Q: What does PBEsol give for the Ti<sub>Sc</sub> defect in C15 ScNi<sub>2</sub> (1-in-8 replacement)?
A: The substitution energy E<sub>sub</sub> is 0.57 eV.

Task: estimate the PBEsol result for HfZrO4 [I41/a].
Answer: atomic volume 11.0 Å³/atom

Task: estimate the PBE result for ordered Hf<sub>0.5</sub>Zr<sub>0.5</sub>N [P-6m2, No. 187].
Answer: atomic volume 11.9 Å³/atom

Task: estimate the PBE result for the (11-20) surface plane of MnCdPI [P3m1, No. 156] (7.8 Å thick film) (remark: doubtful: the cells may differ in a second way, such as a distortion that only some of them made, so their differences needn't come from the stated change).
Answer: calculated band gap E<sub>g</sub> 0.00 eV

Task: estimate the PBEsol result for ordered Cs<sub>0.75</sub>Rb<sub>0.25</sub>Cl [Im-3m, No. 229].
Answer: E<sub>f</sub> -1.98 eV per atom

Experimentally, bulk SiO2 (quartz, P3121) has a band gap of 9.0 eV (approximate).
Task: estimate the HSE06@PBE result for the (0001) surface plane of alpha-quartz SiO<sub>2</sub> (7.3 Å thick film).
Answer: calculated band gap E<sub>g</sub> 5.53 eV

Task: estimate the HSE06@PBE result for a neutral Se vacancy (3-fold site) in a sheet of Sb2Se2Te (under -1.5% of biaxial strain in its plane, 35-atom cell) (remark: doubtful).
Answer: valence band maximum below the vacuum level 5.12 eV

Q: What does PBEsol give for In4GaP4As [Cm]?
A: The shortest interatomic distance d<sub>min</sub> is 2.364 Å.

Q: What does SevenNet-l3i5 (machine-learned potential) give for the (1 0 0) surface plane of Sr<sub>2</sub>TiSnO<sub>6</sub> [P4/mbm, No. 127] (11.3 Å thick film)?
A: The specific surface energy is 0.93 J m-2.

Q: What does PBEsol give for ordered CsBr<sub>0.5</sub>I<sub>0.5</sub> [P4/mmm, No. 123] (remark: doubtful)?
A: The hole effective mass (harmonic mean over directions) is 1.096 mₑ.

When Ni (Fm-3m) is measured, the mean surface energy is 2.385 J/m² (high temperature, printed temperature unit doubtful).
Q: What does r2SCAN give for the (0001) surface plane of hcp Ni [P6<sub>3</sub>/mmc, No. 194] (16.1 Å thick film) (remark: doubtful: it includes the strain energy of another functional's geometry)?
A: The specific surface energy is 2.01 J m-2.

Q: What does PBE+D3(BJ) give for a nanosheet of NbSn<sub>3</sub>S<sub>8</sub> [P-3m1, No. 164] (2L) (remark: doubtful: the cells may differ in a second way, such as a distortion that only some of them made, so their differences needn't come from the stated change)?
A: The energy of cleavage is 0.31 J m-2.

Task: estimate the PW91 result for GeSn3Si2N8 [Pm] (remark: doubtful).
Answer: hole effective mass (harmonic mean over directions) 9.070 mₑ

Task: estimate the WC result for the (10-10) surface of AlGa2N3 [P-3m1] (10.3 Å film) (remark: doubtful: it includes the strain energy of another functional's geometry).
Answer: specific surface energy 3.00 J m-2

Task: estimate the PBE result for Ba<sub>2</sub>CaReS<sub>6</sub> [I4/m, No. 87] (remark: doubtful: the average over energy may be far from the value at the Fermi level itself, and can even change the other way).
Answer: electronic density of states near the Fermi level (within about 0.4 eV) 0.532 states/eV per atom

Task: estimate the PBE result for TiW<sub>4</sub> [C2/m, No. 12].
Answer: electronic density of states near the Fermi level (within about 0.2 eV) 0.635 states/eV per atom

Task: estimate the PET-OMAD-S (machine-learned potential) result for the (1 1 0) surface plane of zircon (ZrSiO<sub>4</sub>) (7.0 Å thick film).
Answer: specific surface energy 1.28 J m-2

Task: estimate the PBEsol result for the (11-20) surface plane of FeCoNi [P3m1, No. 156] (3.7 Å thick film).
Answer: specific surface energy 2.67 J m-2

Task: estimate the PBEsol result for the Ge<sub>Bi</sub> defect (next to 2 Se and 4 Te) in Bi<sub>2</sub>Sb<sub>4</sub>Se<sub>2</sub>Te<sub>7</sub> [P1, No. 1] (1-in-4 replacement) (remark: doubtful).
Answer: substitution energy E<sub>sub</sub> 0.52 eV

Task: estimate the PBEsol result for P substituting for N in Ti2MoCN2 [P-6m2] (1 in 8).
Answer: substitution energy E<sub>sub</sub> 2.47 eV

Task: estimate the HSE03 result for the V<sub>Mo</sub><sup>0</sup> defect in MoSSe [P6<sub>3</sub>mc, No. 186] (calculated in a cell of 24 atoms) (remark: doubtful: the step to a band edge, which was taken from another method's bands, may not hold here).
Answer: calculated highest occupied to lowest unoccupied eigenvalue gap 0.000 eV

Task: estimate the PBEsol result for the V<sub>As</sub><sup>0</sup> defect (next to 1 Ga and 3 In) in In<sub>3</sub>Ga<sub>2</sub>P<sub>3</sub>As<sub>2</sub> [Cm, No. 8] (calculated in a cell of 30 atoms).
Answer: calculated maximum bandgap in the neighbourhood of the Fermi energy 0.302 eV and calculated highest occupied to lowest unoccupied eigenvalue gap 0.000 eV

Task: estimate the r²SCAN+rVV10 result for the C<sub>i</sub><sup>0</sup> defect in NiSi [Pmmn, No. 59] (32-atom supercell, Ni-rich conditions) (remark: doubtful: it includes the strain energy of another functional's geometry).
Answer: E<sub>form</sub> 3.68 eV

Task: estimate the PBE result for the (100) surface of YB4 [P4/mbm] (14.2 Å film).
Answer: specific surface energy 2.49 J m-2